Formula & Space group & System & Functional & Remark & Result \\
\hline
F diffusing through the bulk of bcc Mo & - & - & PBEsol & the same calculation in r2SCAN missed its lab check & migration barrier of the interstitial F 0.24 eV \\
SiC & F-43m & in tension along [111], other stresses relaxed & PBEsol & the same calculation in r2SCAN missed its lab check & ideal tensile strength (first maximum of the true stress) 48.1 GPa \\
amorphous indium gallium zinc oxide with an atomic ratio of In:Ga:Zn = 2:2:1 & - & O atom (of a hydroxyl; neighbours Ga at 1.93 Å (which has 4 O), Zn at 2.05 Å (4 O), In at 2.24 Å (6 O); H at 0.980 Å; 0.98 Å from the defect) at interstitial H (charge +1; as a hydroxyl; nearest metals Ga at 2.4 Å, Zn at 2.6 Å, In at 2.7 Å, Ga at 2.8 Å and In at 2.9 Å) & LAK ΔSCF on r2SCAN geometries & a learned potential made the glass; without the cell's charged background, about 0.2 eV higher per unit of positive charge & O 1s binding energy relative to the average for oxygen in the defect-free film 2.10 eV \\
bare Cu(111) & - & reaction Ru(EtCp)2 → C14H17Ru* + H* (by C-H scission; Ru(EtCp)2 = bis(ethylcyclopentadienyl)ruthenium) at a full inhibitor layer of pivalic acid (bound by tBuCOOH → C5H9O2* + ½ H2; 3.4 per nm²), 1.48 nm² cell, gas at 10 Pa & transition-state theory on rev-vdW-DF2//r2SCAN+rVV10 & not checked against measurements; an unconfirmed saddle; assumes that the H is carried off; the inhibitors move aside, over an unknown barrier; with estimated vibrations & base-10 logarithm of the per-site net rate in s⁻¹ at 150 °C, assuming no competing reactions -21.9; base-10 logarithm of the per-site net rate in s⁻¹ at 250 °C, assuming no competing reactions -17.8; base-10 logarithm of the per-site net rate in s⁻¹ at 350 °C, assuming no competing reactions -15.0 \\